DFT results

Within r²SCAN+rVV10, one N2 molecule on free-standing monolayer h-BN with a six-atom hole (one ring) whose 6 rim atoms each carry one H (at the transition state for passing through) is found to have a COM distance from the sheet midplane of 0.15 Å, a lateral dist. from CoM to defect center of 0.09 Å, an acute angle between the molecule's axis and the sheet's normal of 30 degrees, a sum of the net atomic Bader charges in the molecule of -0.02 e, a shortest interatomic distance between the molecule's nitrogen and the sheet's hydrogen of 2.11 Å and a N-N bond length in the molecule of 1.099 Å.
a single HCl molecule on suspended graphene with a one-ring hexavacancy whose 6 edge carbons are substituted by nitrogen (at the transition state for permeation) was studied in r²SCAN+rVV10, where its COM distance from the sheet midplane equals 0.00 Å, its lateral dist. from CoM to defect center equals 0.05 Å, its acute angle between the line from the molecule's Cl to its H and the sheet's normal equals 90 degrees, its sum of the net atomic Bader charges in the molecule equals -0.01 e, its shortest interatomic distance between the molecule's hydrogen and the sheet's nitrogen equals 1.65 Å and its Cl-H bond length in the molecule equals 1.310 Å.